DFT results

PET-OMAD-S (machine-learned potential) run on GaSb3SeTe5, 2D slab finished: minimum optical phonon frequency ω_min at the Γ point (imaginary modes negative) = 20.45 1/cm
SevenNet-l3i5 (machine-learned potential) run on Al2Cu [I4/mmm] finished: minimum optical phonon frequency ω_min at the Γ point (imaginary modes negative) = 147.9 1/cm
PBE run on Li2CdSiTe4 [I-4] finished: minimum optical phonon frequency ω_min at the Γ point (imaginary modes negative) = 39.51 1/cm, mean high-frequency relative permittivity = 6.802
PET-OMat-S (machine-learned potential) run on HfTaSi [Pnma] finished: minimum optical phonon frequency ω_min at the Γ point (imaginary modes negative) = 86.49 1/cm
rev-vdW-DF2 run on 1T-hafnium diselenide finished: minimum optical phonon frequency ω_min at the Γ point (imaginary modes negative) = 95.91 1/cm
PET-OMat-S (machine-learned potential) run on monoclinic Cs4P2S5 [Cm] finished: minimum optical phonon frequency ω_min at the Γ point (imaginary modes negative) = 14.35 1/cm
PBE run on cubic tungsten(VI) oxide (WO3) [Pm-3m] finished: minimum optical phonon frequency ω_min at the Γ point (imaginary modes negative) = -276.4 1/cm
PW91 run on cadmium selenide (CdSe), 2D slab finished: minimum optical phonon frequency ω_min at the Γ point (imaginary modes negative) = 54.37 1/cm